Calculated properties

Within r2SCAN, SiV5 (space group Cmmm) is found to have a shear modulus of 71.4 GPa, a Young's modulus of 190 GPa, a Poisson ratio of 0.33, a density of 6.00 g/cm³, a hydrostatic bulk modulus of 183 GPa and a universal anisotropy index of 0.38.
Within r2SCAN, rutile MgF2 (space group P42/mnm) is found to have a shear modulus of 55.1 GPa, a Young's modulus of 141 GPa, a Poisson ratio of 0.28, a density of 3.18 g/cm³, a hydrostatic bulk modulus of 105 GPa and a universal anisotropy index of 1.2. Experiment gives it a shear modulus of 53.9 GPa, a Young's modulus of 138 GPa (298 K), a Poisson's ratio of 0.269, a density of 3.148 g/cm³ (sellaite) and a bulk modulus of 97.1 GPa (rutile, single crystal, 298 K, isothermal, pressure derivative fixed at 5.1, high-pressure X-ray diffraction).
Within r2SCAN, SrRu2Ga2B (space group P4/mmm) is found to have a shear modulus of 85.7 GPa, a Young's modulus of 207 GPa, a Poisson ratio of 0.21, a density of 7.29 g/cm³, a hydrostatic bulk modulus of 112 GPa and a universal anisotropy index of 0.50.
AlB2-type CaGa2 (space group P6/mmm) was studied in r2SCAN, where its shear modulus equals 34.8 GPa, its Young's modulus equals 84.9 GPa, its Poisson ratio equals 0.22, its density equals 4.35 g/cm³, its hydrostatic bulk modulus equals 44.8 GPa and its universal anisotropy index equals 1.3.
CuGeLa2 (space group P21/m) was studied in r2SCAN, where its shear modulus equals 23.9 GPa, its Young's modulus equals 62.5 GPa, its Poisson ratio equals 0.31, its density equals 6.52 g/cm³, its hydrostatic bulk modulus equals 53.2 GPa and its universal anisotropy index equals 0.45.
AgBa2Te4 (space group P-4m2) was studied in r2SCAN+rVV10, where its shear modulus equals 18.4 GPa, its Young's modulus equals 47.8 GPa, its Poisson ratio equals 0.30, its density equals 6.23 g/cm³, its hydrostatic bulk modulus equals 38.3 GPa and its universal anisotropy index equals 0.97.
Within r2SCAN, Mg2Pd4SbSn (space group R-3m) is found to have a shear modulus of 35.1 GPa, a Young's modulus of 95.9 GPa, a Poisson ratio of 0.37, a density of 8.79 g/cm³, a hydrostatic bulk modulus of 119 GPa and a universal anisotropy index of 2.6.
Ba3Sc2NbO9 (space group P-3m1) was studied in r2SCAN, where its shear modulus equals 83.7 GPa, its Young's modulus equals 211 GPa, its Poisson ratio equals 0.26, its density equals 5.76 g/cm³, its hydrostatic bulk modulus equals 146 GPa and its universal anisotropy index equals 0.04.
Within r2SCAN+rVV10, NdCl3·6H2O (space group P2/c) is found to have a shear modulus of 10.2 GPa, a Young's modulus of 27.2 GPa, a Poisson ratio of 0.33, a density of 2.42 g/cm³, a hydrostatic bulk modulus of 25.5 GPa and a universal anisotropy index of 0.54. In the lab, it shows a density of 2.3 g/cm³ (298 K).
Within r2SCAN, Ba2NO3Ta (space group Immm) is found to have a shear modulus of 64.0 GPa, a Young's modulus of 164 GPa, a Poisson ratio of 0.28, a density of 7.57 g/cm³, a hydrostatic bulk modulus of 121 GPa and a universal anisotropy index of 0.89.
Within r2SCAN+rVV10, C8H4O8Pb2 (space group P-1) is found to have a shear modulus of 16.9 GPa, a Young's modulus of 44.3 GPa, a Poisson ratio of 0.31, a density of 4.50 g/cm³, a hydrostatic bulk modulus of 34.7 GPa and a universal anisotropy index of 4.2.
Fe8La3Mg (space group R3m) was studied in r2SCAN, where its shear modulus equals 38.1 GPa, its Young's modulus equals 99.0 GPa, its Poisson ratio equals 0.30, its density equals 7.20 g/cm³, its hydrostatic bulk modulus equals 82.3 GPa and its universal anisotropy index equals 0.39.